Q: What does PBEsol give for a substitutional Zr impurity at the Y site in rock-salt YN (1 out of 27)?
A: The substitutional energy is -0.76 eV.

Q: What does r2SCAN+rVV10 give for a substitutional Sn impurity at the Si site in Y$_4$SiAsS$_2$ in P2/m, monoclinic (1 out of 4)?
A: The substitutional energy is 0.62 eV.

Task: estimate the vdW-DF2 result for W substituting for Sc (next to 2 As and 3 S) in Sc8As4S3 in C2/m (1 in 16) (remark: doubtful: it includes the strain energy of another functional's geometry).
Answer: substitutional energy 4.77 eV

Task: estimate the MACE-MPA-0 (machine-learned potential) result for a substitutional Br impurity at the Se site in a sheet of PtSSe (1 out of 12).
Answer: substitutional energy 0.15 eV

Q: What does rev-vdW-DF2 give for Sb substituting for C in C in Fd-3m (1 in 32) (remark: doubtful: it includes the strain energy of another functional's geometry)?
A: The substitutional energy is 15.36 eV.

Q: What does PBEsol give for a substitutional Sr impurity at the Y site (next to 2 Al, 10 Y and 1 Zn) in Y$_8$ZnAl$_2$ in P$\bar{1}$, triclinic (1 out of 24)?
A: The substitutional energy is 0.64 eV.

Q: What does LDA give for a substitutional Ge impurity at the Bi site in SrBi$_2$O$_4$ in R$\bar{3}$m, rhombohedral (1 out of 8) (remark: doubtful: it includes the strain energy of another functional's geometry)?
A: The substitutional energy is -1.04 eV.

Q: What does PBEsol give for a substitutional Ta impurity at the Ti site in TiSi$_2$ in P3$_2$12, trigonal (1 out of 9)?
A: The substitutional energy is 0.07 eV.

Q: What does r2SCAN+D3(BJ) give for a substitutional Se impurity at the O site (4-fold site) in bridgmanite (MgSiO$_3$) (1 out of 24)?
A: The substitutional energy is 8.87 eV.

Q: What does r2SCAN+rVV10 give for a substitutional Cd impurity at the Cu site in Mg$_2$IrCuO$_6$ in R3, rhombohedral (1 out of 4)?
A: The substitutional energy is -0.48 eV.

Q: What does SevenNet-l3i5+D3(BJ) (machine-learned potential) give for a substitutional Ti impurity at the Ru site (site 1 of 3) in high-temperature Ru$_2$Ge$_3$ (1 out of 16)?
A: The substitutional energy is 0.03 eV.

Q: What does r2SCAN+rVV10+SOC give for a substitutional Pb impurity at the Ga site in alpha-AgGaO$_2$ (1 out of 13)?
A: The substitutional energy is 4.59 eV.

Q: What does PBEsol give for a substitutional Ge impurity at the Si site in Nb$_5$Si$_2$P in Fmmm, orthorhombic (1 out of 8)?
A: The substitutional energy is 0.65 eV.

Q: What does MS-PBEl give for a substitutional vanadium impurity at the Al site in FeSi-type PtAl (1 out of 32) (remark: doubtful: it includes the strain energy of another functional's geometry)?
A: The substitutional energy is 1.72 eV.

Task: estimate the PET-OMAD-S (machine-learned potential) result for a substitutional Si impurity at the Sb site in anti-Th3P4-type Y$_4$Sb$_3$ (1 out of 12).
Answer: substitutional energy 0.71 eV

Q: What does r2SCAN give for Ga substituting for Al (6-fold site) in Ba7Al13 in P-3m1 (1 in 26)?
A: The substitutional energy is -0.29 eV.

Task: estimate the r2SCAN+SOC result for a substitutional Br impurity at the S site in alpha-SnS in Pnma, orthorhombic (1 out of 16) (remark: doubtful: it includes the strain energy of another functional's geometry).
Answer: substitutional energy 0.65 eV

Task: estimate the r2SCAN+rVV10+SOC result for a substitutional Re impurity at the Si site (next to 6 Co and 3 Ti) in TiCoSi in P31m, trigonal (1 out of 9).
Answer: substitutional energy 3.03 eV

Q: What does rMS-RPBEl give for a substitutional Ti impurity at the vanadium site in A15 V$_3$Pd (1 out of 24) (remark: doubtful: it includes the strain energy of another functional's geometry)?
A: The substitutional energy is -0.36 eV.

Task: estimate the LDA result for a substitutional Sn impurity at the Bi site (site 1 of 2) in Ni$_2$InBi in P$\bar{6}$m2, hexagonal (1 out of 9) (remark: doubtful: it includes the strain energy of another functional's geometry).
Answer: substitutional energy -0.65 eV

Q: What does PBEsol+D3(BJ) give for a substitutional Cd impurity at the Ga site in BaSbGaS$_4$ in P2$_1$/m, monoclinic (1 out of 4) (remark: doubtful: it includes the strain energy of another functional's geometry)?
A: The substitutional energy is 1.98 eV.

Task: estimate the PBEsol result for a substitutional Mg impurity at the Zn site in ordered chalcopyrite ZnSnP$_2$ (1 out of 8) (remark: doubtful).
Answer: substitutional energy -0.32 eV

Task: estimate the HSE06 result for a substitutional Ag impurity at the In site (11-fold site) in BaAu$_4$In$_6$ in P$\bar{6}$m2, hexagonal (1 out of 18) (remark: doubtful).
Answer: substitutional energy 0.09 eV

Task: estimate the PBEsol+D3 result for a substitutional As impurity at the Zn site (site 2 of 2) in 4H-ZnS (1 out of 16) (remark: doubtful: it includes the strain energy of another functional's geometry).
Answer: substitutional energy 3.81 eV

Q: What does PBEsol give for a substitutional Nb impurity at the Zr site in ZrNiCuSi$_2$ in I$\bar{4}$m2, tetragonal (1 out of 5)?
A: The substitutional energy is 1.38 eV.

Q: What does PBEsol give for a substitutional Zr impurity at the Ta site (site 1 of 2) in Ta$_2$MoAlN$_2$ in P2$_1$/m, monoclinic (1 out of 8)?
A: The substitutional energy is -1.40 eV.

Task: estimate the LDA result for a substitutional Zn impurity at the Cu site in Cu$_2$Al$_3$ in P$\bar{3}$m1, trigonal (1 out of 12) (remark: doubtful: it includes the strain energy of another functional's geometry).
Answer: substitutional energy 1.09 eV

Q: What does PBEsol give for a substitutional Ir impurity at the Co site (next to 10 Co and 2 W) in WCo$_8$ in I4/mmm, tetragonal (1 out of 24)?
A: The substitutional energy is -0.03 eV.

Task: estimate the HSE06 result for a substitutional Sb impurity at the Si site in Cu$_2$HgSiS$_3$Te in Cm, monoclinic (1 out of 4) (remark: doubtful: a missing or small moment may come from starting with too little spin, or none).
Answer: substitutional energy 2.33 eV

Task: estimate the r2SCAN+SOC result for a substitutional Ga impurity at the Sn site in Y$_4$CSn$_2$ in I4/mmm, tetragonal (1 out of 10).
Answer: substitutional energy 1.08 eV

Task: estimate the PBEsol result for Ir substituting for Si in Hf3Si2 in P4/mbm (1 in 12).
Answer: substitutional energy 1.06 eV

Q: What does PBEsol give for a substitutional Al impurity at the Ag site in CuAl2-type AgIn$_2$ (1 out of 8)?
A: The substitutional energy is 0.26 eV.